Computed values

formula, case, functional, remark, "Ea(D) of the defect (q = +1, 100–400 °C) [eV]", "common logarithm of the pre-exponential diffusion constant D₀ in cm² s⁻¹, charge state +1, 100 to 400 °C"
H_i in a-In-Sn-O (In:Sn = 5:1), model 6 (155 atoms/cell), HSE06 (relaxed in HSE06) + transition-state theory with r2SCAN prefactors, "a learned potential made the glass; the activation energy is too high, to judge by measurements on In-Ga-Zn oxides", 1.17, -1.1